Computed values

aqueous-phase [WO<sub>2</sub>(C<sub>6</sub>H<sub>5</sub>O<sub>3</sub>)(OH)(H<sub>2</sub>O)], distorted octahedral, singlet, ligand bound by 1 carbonyl O and 1 phenolic O; ligand, in any protonation state: maltolate / ωB97M-V/SMD//B3LYP-D4 with no outer waters / Wiberg bond order from W to the ligand's phenolic O: 0.58 / Wiberg bond order from W to the ligand's carbonyl O: 0.31 / min. Wiberg BO for W–O(oxo): 1.64 / highest WBI among the W–oxo bonds: 1.66 / W-OH bond order (Wiberg): 0.80 / W–OH2 Wiberg bond index: 0.18